Calculated properties

rev-vdW-DF2 gives MeNH2 adsorbed on bare Rh(111) (intact molecule, surface coverage 1.01 nm^-2) a closest bonding distance of adsorbate N to surface Rh of 2.14 angstrom.